* iron oxide (Fe7O10) (P-1): r2SCAN+U (remark: the magnetic order is undecided) total magnetic moment per atom 0.35 Bohr magnetons per atom